With r2SCAN meta-GGA, we obtain for the N–vacancy complex (NO–VY) in bixbyite yttrium(III) oxide (charge +2, on the Y site with 6 O at 2.25 to 2.33 Å, atom: Y with 5 O at 2.17 to 2.28 Å, 2.4 Å from the defect) a Bader charge of Y (ground state) of 2.15 e and a change in the Bader charge of Y (from the perfect crystal) of -0.05 e.